Simulation summary

Formula; Space group; Case; Method; Remark; Substitution energy [eV]
RbScTl2Cl6; R3; Ni substituting for Tl (site 1 of 2), 1 in 6; BLYP; doubtful: it includes the strain energy of another functional's geometry; 3.14